amorphous Ga-Zn oxide (Ga:Zn = 1:1), Ga atom (bonded to 5 O; 3.89 Å from the defect) at an O vacancy (charge 0; the missing O was bonded to 1 Ga and 2 Zn; nearest metals Ga at 1.4 Å, Zn at 1.5 Å, Zn at 1.8 Å, Ga at 3.3 Å and Ga at 3.4 Å) / HSE06 on r2SCAN geometries (remark: such values missed their lab check; a learned potential made the glass) / quadrupole coupling C_Q of ⁷¹Ga: 18.2 MHz
amorphous Ga2O3, Ga atom (bonded to 4 O; 2.35 Å from the defect) at interstitial H (charge +1; as a hydroxyl; nearest metals Ga at 2.3 Å, Ga at 2.3 Å, Ga at 2.5 Å, Ga at 2.5 Å and Ga at 3.1 Å) / HSE06 on r2SCAN geometries (remark: such values missed their lab check; a learned potential made the glass) / quadrupole coupling C_Q of ⁷¹Ga: 20.5 MHz
amorphous oxide of In and Ga in the atomic ratio 2:1, Ga atom (bonded to 4 O at 1.82 to 1.86 Å), defect-free, quenched sample 8 / HSE06 on r2SCAN geometries (remark: such values missed their lab check; a learned potential made the glass) / quadrupole coupling C_Q of ⁷¹Ga: 16.5 MHz
amorphous oxide of Ga and Zn in the atomic ratio 2:1, Ga atom (bonded to 4 O; 3.00 Å from the defect) at interstitial H (charge +1; as a hydroxyl; nearest metals Ga at 2.4 Å, Zn at 2.5 Å, Zn at 2.6 Å, Ga at 2.7 Å and Ga at 3.0 Å) / r2SCAN meta-GGA (remark: such values missed their lab check; a learned potential made the glass; includes a lasting rearrangement of the glass) / quadrupole coupling C_Q of ⁷¹Ga: -6.7 MHz / field-gradient asymmetry η: 0.78
amorphous Ga-Zn oxide (Ga:Zn = 5:1), Ga atom (bonded to 4 O at 1.80 to 1.88 Å), defect-free, quenched sample 5 / r2SCAN meta-GGA (remark: such values missed their lab check; a learned potential made the glass) / quadrupole coupling C_Q of ⁷¹Ga: 26.1 MHz / field-gradient asymmetry η: 0.40
amorphous oxide with a metal composition of In:Ga:Zn = 2:1:2, Ga atom (bonded to 4 O; 3.65 Å from the defect) at interstitial H (charge -1; as H on metal; nearest metals Ga at 1.7 Å, In at 1.8 Å, Zn at 3.0 Å, In at 3.0 Å and Zn at 3.1 Å) / LAK on r2SCAN geometries (remark: such values missed their lab check; a learned potential made the glass; usually not the lowest form at this charge; includes a lasting rearrangement of the glass) / quadrupole coupling C_Q of ⁷¹Ga: -4.8 MHz
amorphous oxide with a metal composition of In:Ga:Zn = 1:1:2, Ga atom (bonded to 4 O; to 5 O without the defect; 2.49 Å from the defect) at an O vacancy holding two H (charge 0; as two H on metals; the missing O was bonded to 1 In, 1 Ga and 2 Zn; nearest metals In at 2.1 Å, Zn at 2.1 Å, Zn at 2.1 Å, Ga at 2.5 Å and Zn at 3.4 Å) / LAK on r2SCAN geometries (remark: such values missed their lab check; a learned potential made the glass) / quadrupole coupling C_Q of ⁷¹Ga: -18.7 MHz
amorphous oxide of In and Ga in the atomic ratio 1:1, Ga atom (bonded to 5 O at 1.84 to 2.04 Å), defect-free, quenched sample 7 / HSE06 on r2SCAN geometries (remark: such values missed their lab check; a learned potential made the glass) / quadrupole coupling C_Q of ⁷¹Ga: 7.7 MHz